Simulation summary

wurtzite InN (P63mc), Hf on In's site, charge +1, no free-carrier scattering, 1e20 defects/cm³
functional: HSE06 (partly with r²SCAN force constants) + T-matrix and Boltzmann transport
remark: the same calculation in r2SCAN missed its lab check on dopants that give free carriers; the defect's scattering is probably a little low
lattice thermal conductivity perpendicular to the c axis at 300 K: 102 W/(m K)
lattice contribution to the thermal conductivity in the c direction at 300 K: 106 W/(m K)